Computed values

crystal  space group  case  functional  lattice constant a [angstrom]  cell length b [angstrom]  cell length c [angstrom]  crystal density [g/cc]  mean nearest-neighbour distance [angstrom]  shortest Se nearest-neighbour distance [angstrom]
Sn2PtS3Se3  Cm  biaxially strained by +2.4% in the (001) plane  r²SCAN+rVV10  19.57  3.792  5.715  5.995  2.544  2.523